Computed values

HSE06+D3 predicts that GaSF (P3m1) (at 0.5 GPa) has a me* of 0.27 m_0.
As measured, As2Se3 (phase not stated) at ambient pressure has an electron mass of 0.36 m_e. r2SCAN+D3(BJ) gives arsenic(III) selenide (C2/m, No. 12) (at 1.5 gigapascals) a me* of 0.15 m_0.
DFT (PBEsol) predicts that Li2SiF6 (P321) has a me* of 0.67 m_0.
HSE06 hybrid DFT gives Sc2TaNbN4O2 (Pm, No. 6) (remark: doubtful) a me* of 1.36 m_0.
r2SCAN meta-GGA predicts that Y3SbO6 (R-3) has a me* of 2.79 m_0.
r2SCAN+rVV10 predicts that potassium manganese trichloride (Pm-3m, No. 221) (remark: doubtful) has a me* of 2.85 m_0.
HSE06 hybrid DFT gives Au2AlBSe4 (I-4) (on the lattice of Ag2AlBSe4) a me* of 0.11 m_0.
vdW-DF3-opt2 predicts that Na3Ba3As2Bi (P-62m, No. 189) (at 3 gigapascals) has a me* of 0.23 m_0.
In the lab, MoSe2 (P63/mmc) shows an electron mass of 0.8 m_e (monolayer). r2SCAN+D3(BJ) gives molybdenum(IV) selenide (P-6m2, No. 187) (at 4 gigapascals) a me* of 0.52 m_0.
r2SCAN meta-GGA gives Sc3IrO6 (R-3, No. 148) ((0001) in-plane biaxial strain of -0.5%) a me* of 2.51 m_0.
Experiment gives unstrained ZnTe (cubic (Td), F-43m) an electron mass of 0.12 m_e (single crystal). GLLB-SC gives wurtzite ZnTe (P63mc) (+2% uniaxial strain along [11-20], other dimensions held) a me* of 0.09 m_0.
GLLB-SC predicts that Li9BiSb2 (Immm) (+1.5% biaxial strain in the (001) plane) (remark: doubtful) has a me* of 0.35 m_0.
DFT (PBEsol) predicts that Pb2Cd2SSe3 (Cm, No. 8) (remark: doubtful) has a me* of 0.20 m_0.
HLE16 predicts that KAu2As (Cmcm, No. 63) has a me* of 0.20 m_0.
r2SCAN+D3(BJ) gives Y2GeBr2 (P-3m1) a me* of 0.31 m_0.
HLE17 gives NaRhS2 (R-3m, No. 166) a me* of 0.47 m_0.
DFT (PBEsol) predicts that Ga2STe2 (Imm2, No. 44) has a me* of 0.29 m_0.
rVV10 gives C17H15NS4 (P1, No. 1) (remark: doubtful: the cell isn't fully relaxed) a me* of 3.21 m_0.
rVV10 predicts that C6Cl4O2 (P21/c) (remark: doubtful) has a me* of 3.51 m_0.
rVV10 gives Cu2ZrS3 (P21/m, No. 11) a me* of 0.73 m_0.
DFT (PBEsol) predicts that defect chalcopyrite cadmium aluminum selenide has a me* of 0.18 m_0.
LMBJ gives Na2ZnSnSe4 (I-42m, No. 121) (at 4 gigapascals) a me* of 0.52 m_0.
BEEF-vdW predicts that Li6AsSb (P-6m2, No. 187) has a me* of 0.29 m_0.
In the lab, SiC (α, P63mc) shows an electron mass of 0.62 m_e (weighted average over directions). GFN1-xTB (tight binding) predicts that carborundum (P3m1, No. 156) has a me* of 0.60 m_0.
HSE06+D3 gives C2H8FN4O4P (Cc, No. 9) (uniaxial [001] strain of -1.5%, laterally clamped) a me* of 3.16 m_0.
HSE06+D3 gives C10H8N6 (P21) a me* of 3.31 m_0.
TPSS predicts that Ca2ScBiO6 (R-3, No. 148) (remark: doubtful) has a me* of 0.55 m_0.
r2SCAN+D3(BJ) predicts that C13H6F3I2N (P212121, No. 19) has a me* of 4.49 m_0.
HSE06 hybrid DFT predicts that Sr2Te3 (P-1, No. 2) (fixed Sr2Se3 cell) has a me* of 0.14 m_0.
HSE06 hybrid DFT predicts that Sr2BiSbO6 (R-3, No. 148) (at 8 gigapascals) has a me* of 0.47 m_0.
WC predicts that monoclinic aluminum orthoniobate (uniaxial [010] strain of +1.5%, laterally clamped) has a me* of 1.26 m_0.
HSE06 hybrid DFT predicts that Ca2ZnO3 (P-3m1, No. 164) has a me* of 0.38 m_0.